{"compound": "CdHf5", "space_group": "No. 123", "method": "r2SCAN", "density of states within about 0.4 eV of the Fermi energy [states/eV per atom]": 1.019, "frequency of the highest optical mode at Γ in the computed cell [cm-1]": 147.6}